formula; space group; case; method; result
TiVO4 (titanium vanadium oxide); Cmmm; (010) facet, slab thickness = 9.9 Å; PBE; surface energy 0.36 J/m2
caesium peroxide (010) surface; Immm; slab thickness = 6.4 Å; PBEsol; electron affinity 1.14 eV
CoNiAsSb (11-20) surface; P3m1; slab thickness = 7.4 Å; PBEsol; density of states within about 0.2 eV of the Fermi level 0.773 states/eV per atom
HfZr2N3; P21/m; -; MACE-MPA-0 (machine-learned potential); lowest optical phonon at the zone centre (negative if imaginary) 92.64 cm⁻¹